First-principles data

Q: What does r²SCAN+rVV10 give for monoclinic Mg₂ScSbN₄ (space group C2/c, monoclinic)?
A: The density is 5.22 g/cm³, the energy above competing phases is 28 meV/atom and the cohesive energy is 4.72 eV/atom.

Task: estimate the DFT (r2SCAN) result for the (100) surface of SrSiN2 (space group P21/c).
Answer: adsorption energy of whole H2 in r2SCAN -0.10 eV

Q: What does DFT (r2SCAN) give for tetragonal PrCoGe (space group P4/nmm, tetragonal)?
A: The bulk modulus is 73 GPa.

Q: What does DFT (r2SCAN) give for triclinic Ag₇CuMnGa₇O₈S₈ (space group P1, triclinic)?
A: The density is 4.90 g/cm³, the energy above competing phases is 123 meV/atom and the cohesive energy is 3.92 eV/atom.

Q: What does DFT (r2SCAN) give for rhombohedral BiSc₃S₆ (space group R3, rhombohedral)?
A: The density is 3.95 g/cm³, the energy above competing phases is 46 meV/atom and the cohesive energy is 4.92 eV/atom.

Q: What does DFT (r2SCAN) give for the (100) surface plane of monoclinic Ba₆Lu₃Cu₄InO₁₀Se₄ (space group Cm, monoclinic) (remark: may be polar)?
A: The surface energy is 0.77 J/m².

Task: estimate the DFT (r2SCAN) result for the (10-10) surface plane of D024 HfPd₃ (space group P6₃/mmc, hexagonal).
Answer: surface energy 1.99 J/m²

Task: estimate the DFT (r2SCAN) result for monoclinic BeB₂O₄ (space group Cc, monoclinic).
Answer: volume 7.1 Å³ per atom

Q: What does DFT (r2SCAN) give for rhombohedral Na₂ScIO₆ (space group R-3, rhombohedral)?
A: The formation energy is -1.81 eV per atom.

Q: What does r²SCAN+rVV10 give for monoclinic KPdVO₄ (space group C2/m, monoclinic)?
A: The volume is 15.9 Å³ per atom.

Q: What does DFT (r2SCAN) give for Nd2Rh2Al (space group C2/c)?
A: The density is 8.06 g/cm³, the energy above competing phases is -14 meV/atom and the states at Fermi level is 0.44 per eV per atom.

Task: estimate the DFT (r2SCAN) result for orthorhombic GdTi₄C₂O₄ (space group Cmc2₁, orthorhombic).
Answer: density 6.18 g/cm³, energy above competing phases 63 meV/atom, cohesive energy 6.92 eV/atom and states at Fermi level 0.32 per eV per atom

Q: What does r²SCAN+rVV10 give for a neutral Er vacancy in Er3NiRhSi4 (space group P-6) (remark: 4f moments left out)?
A: The change of the net moment by a vacancy is 0.00 μB.

Task: estimate the DFT (r2SCAN) result for orthorhombic CsAgHfSe₂S (space group Pnma, orthorhombic).
Answer: electronic permittivity by r2SCAN 6.58

Task: estimate the DFT (r2SCAN) result for trigonal Y₆In₂HfN₉ (space group P-31m, trigonal).
Answer: formation energy -1.49 eV per atom

Task: estimate the DFT (r2SCAN) result for monoclinic Ti₈N₉ (space group C2/m, monoclinic).
Answer: volume 9.8 Å³ per atom

Q: What does a learned potential give for tetragonal CsPdPtGe₂ (space group I-4m2, tetragonal)?
A: The height above the crystal of the lowest other structure that a search finds, as a learned potential, and not DFT, relaxes both is -2 meV per atom.

Task: estimate the r²SCANh result for triclinic Sr₂₃CePoTe₇O₄₈ (space group P-1, triclinic).
Answer: formation energy -2.54 eV per atom

Task: estimate the r²SCAN+rVV10 result for hexagonal ordered Ba₀.₂Sr₀.₈O (space group P6₃/mmc, hexagonal).
Answer: bulk modulus 93 GPa

Task: estimate the r²SCAN (on a learned potential's structures, which DFT didn't relax again where its forces were small, with any size correction from that potential's own relaxations) result for rhombohedral NiGeO₃ (space group R-3, rhombohedral) (ion: Cu, by: interstitial, directions: 1).
Answer: migration barrier for interstitial Cu along the easiest path 1.45 eV

Q: What does DFT (r2SCAN) give for monoclinic Bi₂(SO₄)₃ (space group C2/c, monoclinic)?
A: The bulk modulus is 40 GPa.

Q: What does DFT (r2SCAN) give for monoclinic MnRhPdGa (space group P2₁/m, monoclinic)?
A: The bulk modulus is 174 GPa.

Task: estimate the hybrid DFT (HSE06) result for Sn2Nb2O7 (space group Pbcn).
Answer: magnetic moment 0.00 μB per atom

Task: estimate the hybrid DFT (HSE06) result for LiBa2Sr2BiTe3 (space group P63/mmc).
Answer: computed least direct gap 2.05 eV and computed band gap with spin-orbit coupling 0.76 eV

Q: What does DFT (r2SCAN) give for tetragonal Ir₂AgP₂Cl (space group P4/nmm, tetragonal)?
A: The magnetic moment is 0.00 μB per atom.

Q: What does DFT (r2SCAN) give for the (10-10) surface plane of hexagonal Ba₃Pt₂ZrO₉ (space group P6₃/mmc, hexagonal) (on: cation) (remark: with the H2O and NH3 split)?
A: The adsorption energy of H2O on a metal or metalloid ion less that of NH3 is -0.15 eV.

Task: estimate the DFT (r2SCAN) result for orthorhombic Ni₂PtAl₃ (space group Cmmm, orthorhombic).
Answer: density 7.29 g/cm³, energy above competing phases 156 meV/atom, cohesive energy 4.95 eV/atom and states at Fermi level 0.33 per eV per atom

Task: estimate the DFT (r2SCAN) result for rhombohedral Sc₆B₆N₂HF (space group R3m, rhombohedral).
Answer: volume 10.8 Å³ per atom

Q: What does HSE06+D3 give for P2O3 (space group P21)?
A: The computed least direct gap is 1.85 eV, the density is 2.57 g/cm³ and the energy above competing phases is 58 meV/atom.
In the lab, P2O3 (monoclinic, P21/m) shows a density of 2.135 g/cm³.

Task: estimate the r²SCAN+U result for rhombohedral WO₃ (space group R3c, rhombohedral).
Answer: computed band gap 2.71 eV
In experiments on WO3 (monoclinic I (γ-WO3), P21/c), the band gap is 2.79 eV (powder, sheet-like crystals, mainly {002} facets).

Task: estimate the hybrid DFT (HSE06) result for TcIn15Al16Sb31Te (space group Cm).
Answer: computed band gap 0.88 eV

Task: estimate the r²SCAN+rVV10 result for triclinic GdVSb₁₇As₅S₃₆ (space group P1, triclinic) (remark: the magnetic order is undecided).
Answer: magnetic moment 0.15 μB per atom